We ran DFT (PBEsol) on K2PdF3Cl (space group Amm2) and found that its enthalpy of formation is -1.98 eV/atom. When HfRhCuZn (space group I4̄m2, #119) is calculated with r2SCAN meta-GGA, the enthalpy of formation is -0.46 eV/atom. We ran r²SCAN+D3(BJ) on Sr₂SbSnAs (space group P2₁/m, #11) (remark: doubtful: it includes the strain energy of another functional's geometry) and found that its enthalpy of formation is -0.95 eV/atom. We ran r2SCAN meta-GGA on Zr3Ti3Sn2Si (space group P-62m) and found that its enthalpy of formation is -0.69 eV/atom. When CaCo₂Si₂N (space group I4/mmm, #139) is calculated with DFT (PBEsol), the enthalpy of formation is -0.81 eV/atom. When Sr2ZnAsBi (space group Cmc21) is calculated with PET-OMat-S (machine-learned potential), the enthalpy of formation is -0.82 eV/atom. When LaScIn (space group P4/nmm, #129) is calculated with vdW-DF-cx (remark: doubtful: it includes the strain energy of another functional's geometry), the enthalpy of formation is -0.34 eV/atom. When ordered In₀.₃₇₅Ga₀.₆₂₅Sb (space group R3m, #160) is calculated with AM05 (remark: doubtful: it includes the strain energy of another functional's geometry), the enthalpy of formation is -0.10 eV/atom. We ran SevenNet-0 (machine-learned potential) on ScAgTe₂ (space group P3m1, #156) and found that its enthalpy of formation is -0.80 eV/atom. We ran r²SCAN+D3(BJ) on CaS₃ (space group P4̄2₁m, #113) and found that its enthalpy of formation is -1.22 eV/atom. When TiTaGe (space group I4/mmm, #139) is calculated with MACE-MPA-0 (machine-learned potential), the enthalpy of formation is -0.47 eV/atom. When KScTe₂ (space group R3̄m, #166) is calculated with WC, the enthalpy of formation is -1.32 eV/atom.